{"compound": "amorphous In-Ga-Zn oxide (In:Ga:Zn = 2:3:1)", "system": "O atom (bonded to 1 In, 1 Ga and 1 Zn; 3.78 Å from the defect) at an O vacancy holding two H (charge 0; as two H on metals; the missing O was bonded to 2 In and 2 Ga; nearest metals Ga at 2.2 Å, In at 2.3 Å, In at 2.4 Å, Ga at 2.5 Å and In at 3.4 Å)", "method": "LAK on r2SCAN geometries", "remark": "such values missed their lab check; a learned potential made the glass", "oxygen-17 quadrupolar coupling C_Q [MHz]": 4.86}
{"compound": "intermediate in the aqueous cleavage of the Si-Cl bond of Si(SiH3)3-Cl (a cluster model of silicon after a halogen's etch) by water", "system": "4 further explicit waters, in pure water, associative path; at this point: adduct", "method": "ωB97M-V/SMD//B3LYP-D4", "Wiberg bond order (WBO) of the silicon–chlorine bond to the leaving group": 0.29, "charge of the central Si in Knizia's intrinsic atomic orbital scheme [e]": 0.35, "q_IAO(leaving Cl) [e]": -0.68, "Si-O Wiberg bond order (new bond)": 0.46}
{"compound": "bond-breaking step MoBr4* → MoBr3* + bromine adatom on molybdenum (110) with a preadsorbed CH3 density of 7.1 nm⁻²", "system": "slab area 1.12 × 10⁻¹⁴ cm² per cell", "method": "rev-vdW-DF2", "remark": "this method missed its lab check on clean surfaces' barriers", "energy barrier for the surface reaction from the adsorbed initial state [eV]": 0.39, "ETS relative to the gas-phase reactant [eV]": -1.26}
{"compound": "Ti(CH3)Cl3 adsorbed on Al-terminated γ-TiAl(110) precovered with 17.5 Al per nm²", "system": "1.37 nm² cell", "method": "RPBE//rev-vdW-DF2", "remark": "the same calculation in rev-vdW-DF2 missed its lab check on clean surfaces; it binds differently on the clean surface", "weakening of adsorption relative to the clean surface (positive if weaker) [eV]": 1.36}